Formula & Symmetry & Method & Cell volume per atom [Å3/atom] \\
\hline
AlB3N4 & P-43m, #215 & PBE+D3(BJ) & 7 \\
NiRhAl2 & P4/mmm & PET-OMat-S (machine-learned potential) & 13 \\
NbMo & Cmme, #67 & PBEsol & 16 \\
B2NP & P3m1, #156 & PBEsol & 9 \\